We ran r²SCAN on a neutral Mo-on-Pt antisite defect (Mo_Pt) (next to 4 Mg and 8 Pt) in Pt6MoMg in P4/mmm (32-atom cell, from the pure elements) and found that its energy of formation is 1.85 eV.